CaSiGe (space group P3m1)
functional: PET-OMat-S (machine-learned potential)
enthalpy of mixing ΔH_mix from the P-3m1 end members CaGe2 and CaSi2: 17.44 meV/atom